Calculated properties

| Crystal | Space group | Case | Theory | Remark | Formation enthalpy [eV] |
|---|---|---|---|---|---|
| CrGeV6 | No. 200 | neutral Cr vacancy, 32-atom simulation cell, with respect to the elemental phases | DFT-HSE06 | doubtful: it includes the strain energy of another functional's geometry | 1.90 |
| Pd8Ti | No. 139 | neutral interstitial N, 27-atom cell, Pd-rich growth conditions | r2SCAN+rVV10 | doubtful: it includes the strain energy of another functional's geometry | 0.53 |
| Ca3O6Ta | No. 148 | neutral Ca antisite on the Ta site (site 2 of 2), 40-atom simulation cell, with respect to the elemental phases | BEEF-vdW | doubtful: it includes the strain energy of another functional's geometry | 9.45 |
| Ca4GeSe5 | I4 | neutral H interstitial, 30-atom cell, from the pure elements | DFT-HSE06 | doubtful: it includes the strain energy of another functional's geometry | 1.52 |
| HfTi3C2 | P-3m1 | neutral Ti-on-Hf antisite, 36-atom cell, from the pure elements | DFT-PBEsol | - | 0.05 |
| CaLaPTe | No. 160 | neutral La antisite on the Ca site, 28-atom simulation cell, with respect to the elemental phases | BEEF-vdW | doubtful | -0.29 |
| Al3Ge2La3Rh | No. 157 | neutral Al antisite on the Ge site, 27-atom simulation cell, with respect to the elemental phases | DFT-PBEsol | - | 1.20 |
| BCaRu | No. 129 | neutral Ru vacancy, 24-atom simulation cell, with respect to the elemental phases | MACE-MPA-0 (machine-learned potential) | - | 2.47 |
| Hg4SSe2Te | No. 121 | neutral Hg antisite on the Se site, 32-atom simulation cell, with respect to the elemental phases | DFT-r2SCAN | - | 1.98 |
| C4CuK3N4 | No. 161 | neutral K self-interstitial, 48-atom simulation cell, with respect to the elemental phases | DFT (LDA) | doubtful: it includes the strain energy of another functional's geometry | 1.07 |
| Cu4Si2Y3 | No. 12 | neutral Y vacancy (site 2 of 2), 27-atom simulation cell, with respect to the elemental phases | DFT (LDA) | doubtful: it includes the strain energy of another functional's geometry | 4.64 |
| Co2Ni2GeSi3 | Pm | neutral Si vacancy (next to 4 Co, 2 Ge and 2 Ni), 32-atom cell, from the pure elements | r2SCAN+rVV10+SOC | doubtful: it includes the strain energy of another functional's geometry | 3.16 |
| Ca7In3O2 | Cmmm | neutral O vacancy, 24-atom cell, from the pure elements | DFT-r2SCAN | - | 6.97 |
| MgRh2Zn | No. 123 | neutral Mg antisite on the Zn site, 32-atom simulation cell, with respect to the elemental phases | optB88-vdW | doubtful: it includes the strain energy of another functional's geometry | -0.16 |
| Hf3NbV8 | Cm | neutral H interstitial, 36-atom cell, from the pure elements | r2SCAN+rVV10+SOC | doubtful: it includes the strain energy of another functional's geometry | -1.02 |
| Au6Si | No. 123 | neutral interstitial N, 28-atom cell, Si-rich growth conditions | r2SCAN+D4 | doubtful | 2.07 |
| Cu2MoCl6 | - | neutral Cu vacancy in a sheet, 36-atom cell, from the pure elements | WC | doubtful: it includes the strain energy of another functional's geometry | -0.08 |
| Ga3PdSc4 | No. 123 | neutral Sc vacancy (14-fold site), 32-atom simulation cell, with respect to the elemental phases | SevenNet-0 (machine-learned potential) | doubtful: it relaxed to a cell whose proportions differ from the given one's by over 8% | 1.68 |
| CoFe6Ni | No. 166 | neutral Co antisite on the Fe site (next to 8 Fe), 32-atom simulation cell, with respect to the elemental phases | DFT-PBEsol | - | -0.12 |
| CuRhSi2Zr | No. 119 | neutral Cu vacancy, 25-atom simulation cell, with respect to the elemental phases | PET-OMat-S (machine-learned potential) | - | 0.67 |
| Cu8MgY3 | No. 8 | neutral Cu vacancy (site 1 of 4), 36-atom simulation cell, with respect to the elemental phases | PET-OMAD-S (machine-learned potential) | - | 1.17 |
| In3Al3N4As2 | Cm | neutral N vacancy (next to 3 Al), 36-atom cell, from the pure elements | BEEF-vdW | doubtful: it includes the strain energy of another functional's geometry | 0.22 |
| BrCl2OTa | No. 12 | neutral O vacancy, 30-atom simulation cell, with respect to the elemental phases | rVV10 | doubtful | 6.36 |
| CsFeMo2O8 | No. 147 | neutral Fe antisite on the Mo site, 36-atom simulation cell, with respect to the elemental phases | r2SCAN+rVV10 | not the ground state; doubtful: it includes the strain energy of another functional's geometry | 5.46 |
| RhY3Zn2 | No. 123 | neutral Y vacancy (14-fold site), 24-atom simulation cell, with respect to the elemental phases | MACE-MPA-0 (machine-learned potential) | - | 2.13 |
| Al3As5In5P3 | No. 6 | neutral As antisite on the P site (next to 4 In), 32-atom simulation cell, with respect to the elemental phases | BEEF-vdW | doubtful: it includes the strain energy of another functional's geometry | 0.23 |
| YScAs2O8 | I-4m2 | neutral As-on-Sc antisite, 48-atom cell, from the pure elements | DFT-HSE06 | - | 8.54 |
| Mg2RhZr | No. 216 | neutral Mg vacancy (next to 4 Mg and 4 Zr), 32-atom simulation cell, with respect to the elemental phases | AM05 | doubtful: it includes the strain energy of another functional's geometry | -0.99 |
| caesium auride oxide (Cs3AuO) | No. 194 | neutral O self-interstitial, 30-atom simulation cell, with respect to the elemental phases | DFT-PBEsol | - | -0.80 |
| Ba3OSi | No. 74 | neutral O vacancy, 30-atom simulation cell, with respect to the elemental phases | SevenNet-0+D3(BJ) (machine-learned potential) | - | 5.65 |
| Mn8MoW3 | No. 156 | neutral W antisite on the Mn site (site 4 of 4), 36-atom simulation cell, with respect to the elemental phases | MACE-MPA-0 (machine-learned potential) | - | 1.13 |
| Pt2Se8SnTi | No. 156 | neutral Se vacancy (site 1 of 8), 36-atom simulation cell, with respect to the elemental phases | r2SCAN+D3(BJ) | - | 2.25 |